DFT results

Crystal  Symmetry  Case  Theory  Remark  Result
monoclinic fergusonite LuNbO4  -  Cd_Lu center, 1 in 4  GGA-PBEsol  doubtful: the moment doesn't fit the electron count, so bands are partly filled on this k-mesh  total magnetization of the cell 0.821 μ_B; largest atomic spin magnetic moment 0.063 μ_B
(010)-oriented Br3FeTl surface  #62  3.8 Å film  r²SCAN  -  net spin moment 0.80 μB/atom